Simulation summary

We ran r²SCAN on V_O near the a-ZrO$_{2}$/a-Al$_{2}$O$_{3}$ interface (layer: amorphous ZrO$_{2}$, distance from interface 2: 3.1 Å, bonded atoms: 2 Zr) (remark: one site in one model; the glass itself may hold the carrier; a lower structure may be missing; the same calculation in HSE06 missed its lab check) and found that its transition level above valence band of amorphous ZrO2 (+2/+1) is 3.19 eV.